Computed values

* Sn diffusion along the coincidence interface of Cu(111) with Si-terminated 3C-SiC(111), matched at 13:9 surface cells, rotated by 13.9°, SiC strained by -1.4% and -1.4%: DFT-PBEsol (remark: the same calculation in r2SCAN missed its lab check; an idealized interface) relative energy of substitutional Sn, referenced to the most stable Sn state there 0.00 eV, energy difference between the substitutional Sn–vacancy pair on Cu sites and the most stable state of Sn there 0.76 eV